Simulation summary

substitutional nitrogen (N_O) near the interface in an amorphous Al₂O₃-on-In₃GaZn₂O₈ stack, both layers amorphous, 5.3 Å from interface 1 in a-Al₂O₃, coordinated by 4 Al by HSE06 hybrid DFT (remark: one site in one model; this method missed its lab check) => transition level above valence band of amorphous In3GaZn2O8 (+1/0) 1.48 eV, transition level below conduction band of amorphous In3GaZn2O8 (+1/0) 0.78 eV, transition level above valence band of amorphous Al2O3 (+1/0) 1.57 eV, transition level below conduction band of amorphous Al2O3 (+1/0) 3.87 eV, transition level above valence band of amorphous In3GaZn2O8 (0/-1) 2.00 eV, transition level below conduction band of amorphous In3GaZn2O8 (0/-1) 0.26 eV
interstitial-type O defect near the boundary of non-crystalline HfO₂ on non-crystalline In₃GaZn₂O₈, site 1.0 Å deep on the a-HfO₂ side of interface 1, coordination 2 Hf + 1 O + 1 Zn for q = +2, 1 Hf + 1 In + 1 Zn for q = -2 by HISS (remark: one site in one model; a metastable level in HSE06; the same calculation in HSE06 missed its lab check) => transition level above valence band of amorphous In3GaZn2O8 (0/-1) 2.57 eV, transition level above valence band of amorphous In3GaZn2O8 (-1/-2) 1.66 eV